DFT results

Formula & Case & Functional & Remark & Lowest segregation energy, referenced to a substitutional site in bulk Cu (negative values favour segregation) [eV] \\
\hline
Mn solute at the Σ9(221)[11̄0] STGB in fcc Cu & solute coverage of one atom per 0.77 nm² & DFT (PBEsol) & the same calculation in r2SCAN missed its lab check & -0.04 \\